compound & space group & case & method & computed band gap [eV] \\
\hline
Cs2SrSn2S4 & C2/m & (100)-oriented surface, 7.9 Å thin film & HISS+SOC & 2.59 \\